Calculated properties

- Ru(0001) (clean), band of the antisymmetric deformation of CH3 bonded to N (mixed with the umbrella of CH3 bonded to N; the higher in wavenumber of 2 such; 16 modes per cell) at the reacting site after the step Ta(NMe2)5 → Ta(NMe2)4* + NMe2*, supercell cross-section 1.0 nm²: r2SCAN+rVV10 (remark: such values missed their lab check in r2SCAN+rVV10; the product may have lower forms) ν̃_harm of the band's lowest-wavenumber component 1437 1/cm, ω_harm (highest mode of the band) 1517 1/cm
- hydroxylated α-cristobalite SiO2(101) (single silanols, 4.9 OH/nm²), band of the O-H stretch of weakly hydrogen-bonded OH bonded to Si (the lower in wavenumber of 2 such; 2 modes per cell) at the reacting site after the step Zn-O-H* + HfCl4 → Zn-O-HfCl3* + HCl (earlier: ZnMe2 binds at O-H and loses Me as CH4, then H2O replaces the grafted group's Me with OH, releasing CH4), supercell cross-section 1.6 nm²: r2SCAN+rVV10 (remark: such values missed their lab check in r2SCAN+rVV10; the product may have lower forms) ν̃_harm of the band's lowest-wavenumber component 3695 1/cm, ω_harm (highest mode of the band) 3706 1/cm, harmonic IR band position for out-of-plane polarization 3706 1/cm, harmonic wavenumber for an electric field parallel to the surface 3699 1/cm